Calculated properties

At the r²SCAN + T-matrix and Boltzmann transport level, an As_Si center in 3C-carborundum (q = +1, defect density 1×10²⁰ cm⁻³, without phonon-carrier scattering) (remark: this method missed its lab check on dopants that give free carriers; the defect's scattering is probably a little low) shows a mean phonon-defect scattering rate (2 THz) of 0.21 ns⁻¹, a mean phonon-defect scattering rate (3 THz) of 1.3 ns⁻¹, a mean phonon-defect scattering rate (4 THz) of 6.1 ns⁻¹, a mean phonon-defect scattering rate (6 THz) of 110 ns⁻¹, a mean phonon-defect scattering rate (8 THz) of 120 ns⁻¹ and a mean phonon-defect scattering rate (12 THz) of 49 ns⁻¹.